DFT results

Crystal  Case  Functional  Remark  Activation barrier from the adsorbed reactant [eV]  Energy of the transition state relative to the gas-phase reactant [eV]
reaction Ni(iPr-amd)2* → Ni(CH3CH(CH3)NC(CH3)NC(CH3)CH3)(iPr-amd)* + H* on Al-terminated Ni2Al3(10-11)  iPr-amd: N,N'-diisopropylacetamidinate  optB88-vdW//rev-vdW-DF2  the same calculation in rev-vdW-DF2 missed its lab check; the barrier may be far too high, as the path may not begin at the reactant's lowest pose  1.53  -3.86